| formula | symmetry | case | method | energy measured from that of the P3m1 ordering with an unlike-pair fraction of 17% [meV/atom] |
|---|---|---|---|---|
| Mg1 O2 Zn1 | P3m1 | P3m1 ordering, 50% unlike pairs | PBEsol+D3 | -3.901 |
| Al1 As3 Ga2 | P3m1 | P3m1 ordering, 33% unlike pairs | DFT (PBE) | 0.721 |